DFT results

We ran DFT (r2SCAN) on the (11-22)[1-100] symmetric tilt grain boundary in hcp Ru (remark: this method missed its lab check) and found that its grain-boundary energy γGB is 0.768 J m-2 and its Vxs/A is 0.13 Å.
We ran DFT (r2SCAN) on the Σ67 (972)[-111] symmetric tilt grain boundary in fcc Cu (remark: this method missed its lab check) and found that its grain-boundary energy γGB is 0.901 J m-2 and its Vxs/A is 0.27 Å.